Calculated properties

| formula | symmetry | system | functional | result |
|---|---|---|---|---|
| BaPdSn (001) | P213, No. 198 | 7.1 Å thick layer | HSE06 | electronic DOS in a window of about ±0.2 eV centered on the Fermi energy 0.553 states/eV per atom |
| Ti5Se4 | I4/m | (101) surface, 9.7 Å film | r²SCAN+D3(BJ)-ATM | electronic DOS in a window of about ±0.2 eV centered on the Fermi energy 0.868 states/eV per atom |
| Co2CuAl3 (110) | P4/mmm, No. 123 | 10.0 Å thick layer | HSE06 | electronic DOS in a window of about ±0.2 eV centered on the Fermi energy 0.244 states/eV per atom; DOS spin polarization near E_F -16.32 %; largest local spin magnetic moment μ_spin 1.573 μ_B |
| ScTiGe4 | - | (010) surface slab, ca. 9 Å thick, in the ordered crystal's own setting, outermost Sc sites occupied by Lu | HSE06 | electronic DOS in a window of about ±0.2 eV centered on the Fermi energy 0.422 states/eV per atom |
| Pd4AuIn | C2/m | (100) surface, 8.4 Å film | r²SCAN+SOC | electronic DOS in a window of about ±0.2 eV centered on the Fermi energy 0.606 states/eV per atom |
| LaYBi (001) | I4/mmm, No. 139 | 8.9 Å thick layer | SOGGA | electronic DOS in a window of about ±0.2 eV centered on the Fermi energy 0.975 states/eV per atom |
| Fe2Ir3Zn (101) | P4/mmm, No. 123 | 5.2 Å thick layer | PBEsol+SOC | electronic DOS in a window of about ±0.2 eV centered on the Fermi energy 1.183 states/eV per atom; largest local spin magnetic moment μ_spin 2.725 μ_B; max. abs. orbital moment on a single atom 0.114 μ_B |
| PtCu6 (001) | I4/mmm, No. 139 | 11.4 Å thick layer | HISS | electronic DOS in a window of about ±0.2 eV centered on the Fermi energy 0.241 states/eV per atom |